Ba2RhZn3Sn4 [P-4m2, No. 115] was studied in DFT (r2SCAN), where its shortest Rh–Sn bond length equals 2.70 Å, its shortest Zn–Sn bond length equals 2.70 Å and its shortest Ba–Rh bond length equals 3.56 Å.